Calculated properties

crystal & symmetry & theory & remark & bulk over shear modulus & longitudinal sound speed [km/s] & transverse sound speed [km/s] & mean sound speed [km/s] & Debye temperature [K] & minimum lattice thermal conductivity [W/(m K)] \\
\hline
monoclinic La$_6$Ge$_2$SeS$_3$ & #12 & r2SCAN+rVV10 & metallic, and in good metals electrons carry most of the heat & 1.74 & 4.72 & 2.69 & 2.99 & 294 & 0.61 \\
orthorhombic LuAlO$_3$ & #74 & DFT (r2SCAN) & - & 1.95 & 6.51 & 3.60 & 4.01 & 555 & 1.7 \\
monoclinic BaMg$_{11}$Zn & #12 & DFT (r2SCAN) & metallic, and in good metals electrons carry most of the heat & 1.42 & 5.32 & 3.21 & 3.55 & 364 & 0.78 \\
orthorhombic Mn$_6$SiB$_2$ & #71 & DFT (r2SCAN) & metallic, and in good metals electrons carry most of the heat & 1.23 & 6.74 & 4.21 & 4.64 & 632 & 1.8 \\